Simulation summary

Q: What does r²SCAN+rVV10 give for a bilayer of GaSe-type Ga2SSe (Se-Ga-Ga-S from the bottom) on GaSe-type Ga2SSe (S-Ga-Ga-Se from the bottom) with its upper layer shifted 1/6 of the cell's long diagonal from AbbA AccA stacking (sites lettered from the bottom, anions in capitals, AbbA BaaB is at 1/3) (remark: not checked against measurements)?
A: The energy relative to AbbA BaaB stacking is 38.13 meV per unit cell and the perpendicular distance between facing atomic planes of neighbouring layers is 3.681 angstrom.

Task: estimate the hybrid DFT (HSE06) result for a Mg dopant on an Al site next to a C dopant on a N site in AlN (aluminum nitride) (charge 0, spin 1, about Cs symmetry, nucleus: N with 4 Al at 1.87 to 1.92 Å, 3.11 Å from the atom with the most spin, mean of 2 alike) (remark: the ground state is unsure).
Answer: a$_{iso}$(¹⁴N) 2.02 MHz, axial part b of the ¹⁴N hyperfine interaction (A∥ = a$_{iso}$ + 2b) 1.82 MHz, C$_Q$(¹⁴N) 0.44 MHz, η 0.75, Voronoi spin population of the atom 0.061 electrons and spin-up minus spin-down s occupation in the atom's PAW sphere 0.002 electrons

Task: estimate the r²SCAN+rVV10 result for the etch step (*O)SiF3 + H2O(g) → *OH + SiF3(OH)(g) (H2O breaking the last Si-O back bond; once the site has reacted with 2 HF) on amorphous SiO2 with 1.4 free OH per nm² (at the Si that starts bonded to F at 1.56, F at 1.57, F at 1.58 and O at 1.59 Å, whose 1.59 Å bond breaks, 1.45 nm² cell) (remark: one patch of a glass that a learned potential made; one site of one small amorphous model; the surface is metastable, as it has a lower form).
Answer: energy of the highest occupied state of the initial slab, referenced to vacuum -7.97 eV, vacuum-referenced lowest unoccupied eigenvalue of the slab prior to the step -2.32 eV and out-of-plane dipole change per cell at the transition state (relative to the surface before reaction, positive outwards) -0.20 e Å

Task: estimate the hybrid DFT (HSE06) result for the H interstitial next to a C dopant on a B site in c-boron nitride (charge +1, spin 1/2, about C3v symmetry, nucleus: N with 4 B at 1.53 to 1.57 Å, 3.69 Å from the atom with the most spin, mean of 3 alike).
Answer: atomic p spin population ρ$_p$ (PAW sphere) 0.005 electrons

Task: estimate the DFT (r2SCAN) result for an O atom (bonded to 1 In, 1 Ga and 1 Zn; to 2 In, 1 Ga and 1 Zn without the defect; 3.03 Å from the defect) at interstitial H (charge +1; as a hydroxyl; nearest metals Ga at 2.4 Å, In at 2.6 Å, Zn at 2.9 Å, In at 3.1 Å and In at 3.2 Å) in amorphous indium gallium zinc oxide with an atomic ratio of In:Ga:Zn = 5:1:6 (remark: such values missed their lab check; a learned potential made the glass).
Answer: ¹⁷O quadrupolar coupling constant C_Q -3.64 MHz and quadrupole asymmetry parameter η 0.79

Task: estimate the LAK on r²SCAN geometries result for the 48 Ga atoms in amorphous Ga-Zn-O with Ga:Zn = 2:1 (defect-free, quenched sample 6) (remark: such values missed their lab check; a learned potential made the glass).
Answer: all-site mean magnitude of C_Q (eQV_zz/h) for ⁷¹Ga 16.4 MHz, ⁷¹Ga QCC C_Q (mean magnitude over the 39 atoms with oxygen coordination number 4) 17.1 MHz and ⁷¹Ga QCC C_Q (mean magnitude over the 8 atoms with oxygen coordination number 5) 12.8 MHz

Q: What does DD-RSH-CAM give for Ir on Al's site in Ga7AlAs8 in F-43m (an ordered alloy) (remark: spin-orbit coupling matters here, and is left out; less sure for a partly filled d or f shell; a charge may not be stable)?
A: The transition level ε(-/2-) measured from the VBM is 1.51 eV and the transition level ε(-/2-) measured down from the CBM is 0.19 eV.

Q: What does hybrid DFT (HSE06) give for an O vacancy with added H near the interface of amorphous SiO2 on amorphous InGaZnO4 (5.6 Å into the amorphous SiO2 from interface 2) (remark: one site in one model; one charge is only metastable; this method missed its lab check)?
A: The +1/0 CTL referenced to the VBM of amorphous InGaZnO$_4$ is 3.76 eV.

Task: estimate the r²SCAN with half a core hole result for an O atom (of a hydroxyl; neighbours In at 2.18 Å (which has 6 O), In at 2.21 Å (6 O), In at 2.44 Å (6 O); H at 0.994 Å; 0.99 Å from the defect) at interstitial H (charge +1; as a hydroxyl; nearest metals Zn at 2.2 Å, In at 2.4 Å, In at 2.6 Å, Ga at 2.6 Å and In at 2.9 Å) in amorphous indium gallium zinc oxide with an atomic ratio of In:Ga:Zn = 3:1:1 (1 eV broadening, energy scale calibrated to ZnO's measured peak) (remark: such values missed their lab check; a learned potential made the glass).
Answer: X-ray absorption onset E$_{onset}$ at the O K edge (0.25 Mb criterion) 533.14 eV, centroid energy of the O K-edge absorption spectrum between 528 and 548 eV 540.04 eV, position of the 1st of 3 absorption peaks at the O K edge 534.7 eV, position of the 2nd of 3 oxygen K-edge absorption peaks 539.5 eV and energy position of peak 3 of 3 in the O K-edge absorption spectrum 545.8 eV

Task: estimate the PBEsol ΔSCF on r²SCAN+rVV10 geometries result for an Al atom (in C4H10AlO; bonded to O and C, and to 3 O of the surface) of the adsorbed product of the step O-H* + AlMe2(OiPr) → O-AlMe(OiPr)* + CH4 on hydroxylated α-Al2O3(0001), with 15.3 bridging OH per nm² (coverage 0.73 per nm²) (remark: not checked against measurements; the product may have lower forms).
Answer: Al 2p3/2 CLS (ref. Al bonded to O and 2 C in gas-phase DMAI) -2.00 eV

Task: estimate the PBEsol on HSE06 geometries result for a La dopant on a Zr site next to a C dopant on an O site in ordered Hf$_{0.5}$Zr$_{0.5}$O$_2$ in Pc (polar orthorhombic phase, Hf and Zr in alternate (001) planes, charge 0, spin 1/2, on the O site with 1 Hf and 2 Zr at a mean 2.11 Å, about C1 symmetry, nucleus: Hf with 6 O at 1.99 to 2.28 Å and 1 C at 2.16 Å, 2.16 Å from the atom with the most spin).
Answer: Voronoi spin population of the atom -0.001 electrons

Task: estimate the r²SCAN on a learned potential's geometries result for one additional S atom incorporated in an amorphous TaN matrix (mean over cells) (remark: a learned potential made the glass; too high, as those sites weren't relaxed in DFT).
Answer: median excess energy of the other sites over the most stable one 4.02 eV

Q: What does DFT (r2SCAN) give for an In atom (with a share of the trapped electrons; neighbours O at 2.15, 2.16, 2.21, 2.21 and 2.32 Å; nearest metal In at 2.96 Å; 2.12 Å from the defect) at an O vacancy (charge 0; the missing O was bonded to 4 In; nearest metals In at 1.8 Å, In at 2.1 Å, In at 2.2 Å, In at 2.8 Å and In at 3.5 Å) in amorphous In-Ga-Zn oxide (In:Ga:Zn = 4:1:1) (remark: a learned potential made the glass; includes a lasting rearrangement of the glass)?
A: The defect-induced increase in the s-electron population of the atom's sphere is 0.05.

Q: What does B3LYP-D4/C-PCM give for the aqueous cleavage of the Si-O bond of Si(OH)F2-OSi(OH)3 (a cluster model of SiO2) by water (helped by NH3) (3 further explicit waters, etchant at 1 mol/L, associative path) (remark: this method missed its lab check)?
A: The Gibbs free energy increase at 25 °C between the two points that define the ωB97M-V barrier is 48.8 kJ/mol.

Task: estimate the LC-ωPBE-D3(BJ)/SMD//B3LYP-D4 result for the Sn–N hydrolysis step in wet etching of surface-oxidized tin nitride by aqueous acid (H$_3$O⁺ on the SnF$_3$-NHSn(OH)$_3$ cluster) (3 further explicit waters, etchant at 1 mol/L, hydrolysis) (remark: this method missed its lab check; the change with temperature is unreliable; the metal has fewer neighbors than in many solids, so may react far more easily than its film; the metal may hold too few waters; ωB97M-V's barriers on metals are below measured ones; forms with a further bridge, which can be much lower, were left out).
Answer: log10 of the Eyring rate constant per bond (s⁻¹) at 80 °C and 1 M etchant -1.2 and log10 of the Eyring rate constant per bond (s⁻¹) at 160 °C and 1 M etchant 1.4

Task: estimate the rev-vdW-DF2 result for solid Li2(diglyme)(hfac)2(H2O) (molecular crystal, space group P-1, 2 formula units per primitive cell, an ordered model of a disordered crystal) (remark: this method missed its lab check on differences between like compounds; melting and decomposition are ignored; this method overstates metal-organics' vapor pressures, on average over tenfold; a very soft mode may overstate the entropy and pressure; this functional's sublimation energies depend on the pseudopotentials).
Answer: log₁₀(P$_{sat}$/Pa) at 25 °C -8.5, log₁₀(P$_{sat}$/Pa) at 150 °C 0.2, log₁₀(P$_{sat}$/Pa) at 200 °C 2.4, log₁₀(P$_{sat}$/Pa) at 250 °C 4.1 and temperature at which the vapour pressure of the solid reaches 1 Torr 467 K